Q: What does r2SCAN give for a nanosheet of NbCoTe2 (Cmce, orthorhombic) (2 monolayers)?
A: The E_vac − EF is 4.6 eV.